With r2SCAN, we obtain for Al<sub>Si</sub>-Sb<sub>Si</sub> in Si (in its lowest form at each charge) a relaxation volume of the defect with charge 0 of 16.5 Å3, a biaxial strain coefficient of the formation energy, (001) plane, tensile strain positive, charge state q = 0 of -126 meV/%, a dE_f/dε for uniaxial stress ∥ [110] (ε > 0 in tension, q = 0, min. over orientations) of -63 meV/% and a maximum ∂E<sub>form</sub>/∂ε over orientations, uniaxial tension along [110] with lateral relaxation, charge state 0 of -56 meV/%.

Calculations on In migration by the vacancy mechanism in Mo3Si (space group Pm-3n) (on Mo's site, paired with a vacancy of Mo) with PBEsol on r2SCAN geometries (remark: the same calculation in r2SCAN missed its lab check; an upper bound) yield an extrinsic diffusion activation energy (fixed vacancy concentration) of 1.82 eV.

Calculations on a surface O atom (bonded to H and 2 Ti; donating an H bond to N; level with the adsorbate-free surface's top heavy atom) beside the adsorbed product of the step N2H4 → NHNH2* + H* (N2H4 dissociates at a bond to H) on pristine (110) facet of rutile-type TiO<sub>2</sub> (coverage 0.87 per nm²) with PBEsol ΔSCF on r2SCAN+rVV10 geometries (remark: the product may have lower forms) yield an O 1s BE (vs. E<sub>vac</sub> of the adsorbate-free surface, one-point calibration to experiment) of 537.05 eV and an E<sub>B</sub>(O 1s) − E<sub>B</sub>(substrate O 1s) of 0.94 eV.

With r2SCAN+rVV10 + harmonic transition-state theory on rescaled rev-vdW-DF2 geometries and vibrations, we obtain for near-surface N diffusion into the Al-terminated RuAl(100) slab (the most weakly bound atom of an adsorbed layer of 5.6 N atoms/nm² (4 per cell), with the others left on the surface, from its most stable site on the surface to that up to 2.15 Å deep) (remark: not checked against measurements; the saddle leads to a state with another adatom moved) a common logarithm of the first-order rate constant (s⁻¹) at 200 °C of -6.9, a common logarithm of the first-order rate constant (s⁻¹) at 300 °C of -3.4 and a common logarithm of the first-order rate constant (s⁻¹) at 400 °C of -1.0.

With HISS, we obtain for Y<sub>Zr</sub>-H<sub>i</sub> in ordered Hf<sub>0.5</sub>Zr<sub>0.5</sub>O<sub>2</sub> (space group Pc, no. 7) (net spin 1 μB at charge -1 and 0 μB at charge -2, in a metastable form at charge -1) (remark: one charge is never the lowest (negative U)) a mass-weighted structural difference ΔQ = (Σ m<sub>i</sub> ΔR_i²)^½ between charge states -1 and -2 of 5.02 amu^½ Å and a maximum ionic displacement between the -1 and -2 charge states of 0.57 Å.

With HSE06 on r2SCAN geometries, we obtain for an O atom (bonded to 1 In and 2 Zn; to 2 In and 2 Zn without the defect; 3.13 Å from the defect) at interstitial H (charge -1; as a hydroxyl; nearest metals Zn at 2.5 Å, In at 2.7 Å, In at 2.9 Å, In at 2.9 Å and In at 3.1 Å) in amorphous In-Zn oxide (In:Zn = 5:1) (remark: such values missed their lab check; a learned potential made the glass; it may ionize in a larger cell; metals trap two of the electrons, and in HSE06 such forms are almost never as stable as charge +1; includes a lasting rearrangement of the glass) an oxygen-17 quadrupolar coupling C_Q of 3.92 MHz.

With PBEsol ΔSCF on r2SCAN geometries, we obtain for C<sub>P</sub>-V<sub>P</sub> in InP (charge 0, atom: C with 4 In at 2.18 to 2.26 Å, part of the defect) (remark: such values missed their lab check; one k-point can split like atoms by about 0.3 eV) a C 1s core-level shift with respect to C_P in the -1 charge state of 0.37 eV.

With HSE06, we obtain for the Ir<sub>Al</sub> defect in AlN (charge -2, spin 1, about C3v symmetry, nucleus: Al with 4 N at 1.87 to 1.90 Å, 5.16 Å from the atom with the most spin, mean of 6 alike) (remark: the isotropic part lacks core polarization) a smallest-magnitude principal value of the ²⁷Al hyperfine tensor of 1.05 MHz, an aluminum-27 A-tensor principal value ranked second by magnitude of 1.10 MHz and a largest-magnitude principal component of A(²⁷Al) of 1.78 MHz.

Calculations on the dissociation of SiH<sub>3</sub>N(CH<sub>3</sub>)<sub>2</sub>* into SiH<sub>2</sub>N(CH<sub>3</sub>)<sub>2</sub>* and H* on the Si-terminated C54 TiSi<sub>2</sub>(111) surface precovered with 5.9 I atoms/nm² (1.36 nm² cell) with rev-vdW-DF2 (remark: this method missed its lab check on clean surfaces' barriers; the layer has a lower arrangement that the search missed; the saddle has no imaginary mode on a rigid slab; the surface itself rearranges; it binds differently on the clean surface) yield a change in transition-state energy from the clean surface, with both energies relative to the gas of 1.25 eV.

With rev-vdW-DF2, we obtain for the conversion of gaseous W(C<sub>6</sub>H<sub>6</sub>)<sub>2</sub> + 3 H<sub>2</sub> into solid W and gaseous C<sub>6</sub>H<sub>6</sub> + 3 C<sub>2</sub>H<sub>4</sub> (remark: this method missed its lab check, putting depositions too far uphill) a reaction energy (electronic) of -1.79 eV, a ΔG at 200 °C with each gas at 1 bar of -2.00 eV, a ΔG at 300 °C with each gas at 1 bar of -2.13 eV and a ΔG at 400 °C with each gas at 1 bar of -2.25 eV.

With B3LYP-D4/C-PCM, we obtain for the first transition state for W–O bond cleavage in WO<sub>2</sub>(OH)-OWO<sub>2</sub>OH (WO<sub>3</sub> cluster model) by NH<sub>3</sub> in water (3 further explicit waters, etchant at 1 mol/L, a path on which the metal first binds the new group; at this point: W-N forms) a W–O(leaving group) distance of 1.864 Å, a magnitude of the imaginary vibrational frequency of 146 1/cm, a forming W–N bond distance of 2.905 Å and an entering group–reaction centre–leaving group angle of 75 °.

Calculations on Al on Si's site next to O on N's site in Si2N2O (space group Cmc21) (charge -1, spin 1/2, about C1 symmetry, nucleus: N with 3 Si at 1.73 to 1.74 Å, 2.73 Å from the atom with the most spin) with PBEsol on HSE06 geometries (remark: this charge is never the stable one) yield an isotropic hyperfine parameter A<sub>iso</sub> of ¹⁴N of 7.54 MHz, an axial part b of the ¹⁴N hyperfine interaction (A∥ = a<sub>iso</sub> + 2b) of 2.19 MHz, a ¹⁴N NQCC of -1.93 MHz and a site spin magnetisation (Voronoi-cell integration) of 0.054 electrons.

Calculations on the Pd<sub>Sb</sub> defect in stibnite Sb<sub>2</sub>S<sub>3</sub> (on the 4c site with 5 S neighbours at a mean 2.70 Å, with the pure elements as reservoirs) with r2SCAN+rVV10 with HSE06 band edges (remark: not checked against measurements) yield a formation energy (E<sub>F</sub> = E<sub>g</sub>/2) of 0.82 eV and a defect charge state q (E<sub>F</sub> at midgap) of -1 e.

Calculations on a polar Pca2_1 ZrO<sub>2</sub>(111) slab between the (0001) faces of two ruthenium electrodes shorted together (6 cation planes thick, hcp Ru strained to fit the film, abrupt single-domain model, polarization counted from cubic fluorite, with 1/2 O removed and 1/2 N added for each outermost cation at its top interface, polarized away from the top interface) with PBEsol on r2SCAN+rVV10 geometries (remark: the same calculation in HSE06 missed its lab check) yield an n-type Schottky barrier with polarisation pointing away from the interface of 1.31 eV, an n-type SBH (polarization into the interface) of 1.59 eV, an E<sub>F</sub> − E<sub>V</sub> at the interface that the polarisation points away from of 2.50 eV and a Φ<sub>p</sub> (P pointing toward the interface) of 2.23 eV.

Calculations on an individual manganese atom adsorbed on the (0001) surface of ruthenium under an equibiaxial compressive strain of 3% with transition-state theory on RPBE with r2SCAN+rVV10's prefactor (remark: not checked against measurements) yield an adatom hop rate per path along the easy diffusion direction at 25 °C of 1.6e+10 s⁻¹ and an adatom hop rate per path along the easy diffusion direction at 100 °C of 4.3e+10 s⁻¹.

With r2SCAN, we obtain for Ni_Al at the Al-terminated θ-CuAl<sub>2</sub>(001)/O-terminated α-quartz SiO<sub>2</sub>(0001) coincidence interface (substituting for Al 1.8 Å from the interface plane, one solute atom per 1.08 nm², matched at 3:5 surface cells, rotated by 15°, SiO2 strained by 3.5% and -0.4%) (remark: not checked against measurements; an idealized interface, with no sites tried inside the SiO2; the partner has distorted; may depend strongly on the coverage; the solute relaxes over 1 Å off that site) a solute segregation energy, referenced to a substitutional site in bulk CuAl<sub>2</sub> (negative values favour segregation) of -0.83 eV.